Simulation summary

1. ScTaO4 [I-4m2], temperature: 300: PBEsol maximum directional κ_lat at T = 300 K from the phonon BTE with PBEsol force constants 15.07 W/m-K, lowest directional lattice thermal conductivity at 300 K (PBEsol) 4.57 W/m-K, PBEsol lattice thermal conductivity anisotropy κ_max/κ_min at 300 K 3.3, average κ_L at 300 K without isotope scattering (PBEsol, phonon BTE) 11.57 W/m-K, phonon ⟨Γ/ω⟩ at 300 K (PBEsol, BTE) 2.1 %, coherence fraction κ_C/κ_L at 300 K (PBEsol, BTE) 3 %